First-principles data

trigonal Mg4CdTe5 (space group P3m1) was studied in G₀W₀@r2SCAN (with r2SCAN's spin-orbit coupling added), where its theoretical smallest direct gap from G0W0 with spin-orbit coupling equals 2.74 eV and its theoretical offset of the smallest direct gap above the band gap in G0W0 with SOC equals 0.00 eV.

rhombohedral BiAl(BO3)2 (space group R-3) was studied in G₀W₀@r2SCAN (with r2SCAN's spin-orbit coupling added), where its theoretical smallest direct gap from G0W0 with spin-orbit coupling equals 5.47 eV and its theoretical offset of the smallest direct gap above the band gap in G0W0 with SOC equals 0.18 eV.

Within G₀W₀@r2SCAN (with r2SCAN's spin-orbit coupling added), CaY4W2O12 (space group C2/m) is found to have a theoretical smallest direct gap from G0W0 with spin-orbit coupling of 3.33 eV and a theoretical offset of the smallest direct gap above the band gap in G0W0 with SOC of 0.02 eV.

orthorhombic MgTe2 (space group Pbca) was studied in G₀W₀@r2SCAN (with r2SCAN's spin-orbit coupling added), where its theoretical smallest direct gap from G0W0 with spin-orbit coupling equals 2.01 eV and its theoretical offset of the smallest direct gap above the band gap in G0W0 with SOC equals 0.00 eV.

Within G₀W₀@r2SCAN (with r2SCAN's spin-orbit coupling added), tetragonal Cd2ZnBeS4 (space group I-4) is found to have a theoretical smallest direct gap from G0W0 with spin-orbit coupling of 3.47 eV and a theoretical offset of the smallest direct gap above the band gap in G0W0 with SOC of 0.00 eV.

Within G₀W₀@r2SCAN (with r2SCAN's spin-orbit coupling added), Rb2Na4Ba6Sr3Te12 (space group R3) is found to have a theoretical smallest direct gap from G0W0 with spin-orbit coupling of 3.59 eV and a theoretical offset of the smallest direct gap above the band gap in G0W0 with SOC of 0.00 eV.

rhombohedral Ca7Cd4Sb4Te5 (space group R-3m) was studied in G₀W₀@r2SCAN (with r2SCAN's spin-orbit coupling added), where its theoretical smallest direct gap from G0W0 with spin-orbit coupling equals 1.14 eV and its theoretical offset of the smallest direct gap above the band gap in G0W0 with SOC equals 0.00 eV.

Within G₀W₀@r2SCAN (with r2SCAN's spin-orbit coupling added), Cs2AsTe3 (space group P21/c) is found to have a theoretical smallest direct gap from G0W0 with spin-orbit coupling of 1.82 eV and a theoretical offset of the smallest direct gap above the band gap in G0W0 with SOC of 0.09 eV.